Computed values

1. monoclinic intermetallic Pd2AuAg2In2 (No. 12): MACE-MPA-0 (machine-learned potential) shear modulus (VRH average) 21.04 GPa, VRH Young's modulus 58.30 GPa, Poisson's ratio (Hill) 0.385, longitudinal wave speed cL in a polycrystal 3.195 km s⁻¹, polycrystalline shear wave velocity 1.380 km s⁻¹, Debye temperature ΘD from the average sound velocity 176.0 K
2. orthorhombic V2Al2B (vanadium aluminum boride) (No. 38): PET-MAD-S 1.6 (machine-learned potential) shear modulus (VRH average) 67.10 GPa, VRH Young's modulus 171.7 GPa, maximum zone-centre phonon frequency ω_max of the modelled cell 603.0 cm⁻¹, Poisson's ratio (Hill) 0.280, longitudinal wave speed cL in a polycrystal 7.278 km s⁻¹, polycrystalline shear wave velocity 4.026 km s⁻¹
3. monoclinic In6P5As (No. 5): SevenNet-l3i5 (machine-learned potential) shear modulus (VRH average) 33.10 GPa, VRH Young's modulus 83.79 GPa, Poisson's ratio (Hill) 0.266, empirically estimated Vickers hardness 4.998 GPa, longitudinal wave speed cL in a polycrystal 4.689 km s⁻¹, polycrystalline shear wave velocity 2.649 km s⁻¹
4. tetragonal intermetallic MgYAu2 (No. 123): MACE-MPA-0 (machine-learned potential) shear modulus (VRH average) 28.66 GPa, VRH Young's modulus 74.67 GPa, elastic stiffness constant C11 100.7 GPa, elastic stiffness constant C12 52.23 GPa, elastic stiffness constant C13 47.08 GPa, elastic stiffness constant C33 79.67 GPa